single Cu adatom at an Ge-substituted B-type step of Cu(111), with every second edge atom replaced by Ge by RPBE (remark: the added element's arrangement is assumed) => energy at the lower step edge relative to the terrace -0.402 eV
a single Ir adatom at an A step (with a square microfacet), with Cu in every second site of its edge, of Ir(111) by PBEsol (remark: the added element's arrangement is assumed) => energy at the lower step edge relative to the terrace -1.308 eV
homoepitaxial Ru adatom at the A step of Ru(0001) (square microfacet, Ag in every third edge site) by r²SCAN+rVV10 (remark: the adatom is metastable, as it's lower once it enters or rearranges the surface; the slab's magnetism may be an artefact; the added element's arrangement is assumed) => energy at the lower step edge relative to the terrace -1.070 eV
single Rh adatom at an Ge-substituted B-type step of Rh(111), with every second edge atom replaced by Ge by r²SCAN+rVV10 (remark: the adatom is metastable, as it's lower once it enters or rearranges the surface; the slab's magnetism may be an artefact; the added element's arrangement is assumed) => energy at the lower step edge relative to the terrace -0.881 eV